Hf2ZrScSi2Ge2 (No. 6) was studied in DFT (PBEsol), where its calculated band gap equals 0.00 eV.
Within DFT (PBEsol), the KLaHf2O6(100) surface (No. 44) (film thickness 5.9 Å) is found to have a calculated band gap of 3.60 eV.
Within DFT (PBE), ScYN2 (No. 5) (remark: doubtful: the gap is so narrow that the bands may be crossed or inverted) is found to have a calculated band gap of 0.12 eV.
The (100) surface of HfZrO4 (P21) (15.1 Å film) was studied in HSE06@PBE, where its calculated band gap equals 5.40 eV.